Q: What does r2SCAN give for the (110) Hf5Ru4Zn surface (P4/mmm, tetragonal) (film 9.1 angstroms in thickness)?
A: The near-Fermi-level density of states (DOS, window half-width ≈ 0.2 eV) is 0.672 states/eV per atom.